Calculated properties

MgO2Zn (space group Cm) / DFT-PBE / E_f: -2.1 eV atom⁻¹
Fe3Co2Ni (space group P-3m1), +0.75% biaxial strain in the (0001) plane / EAM (force field) / strain-induced change in total energy: 1.477 meV per atom / ⟨σ∥⟩ (tension positive): 2.700 GPa
Co7Ge6Zr4 (space group Im-3m), [001] axis strained uniaxially by +1% / revPBE / DOS near EF (about ±0.4 eV): 0.556 states/eV per atom / strain-induced change in total energy: 0.946 meV per atom / uniaxial stress (tension positive): 2.062 GPa
N2ScY (space group C2/m), [100] axis strained by +1.6%, remaining dimensions unchanged / SevenNet-0 (machine-learned potential) (remark: without LO-TO splitting) / highest-frequency Γ mode without LO–TO splitting: 605 cm-1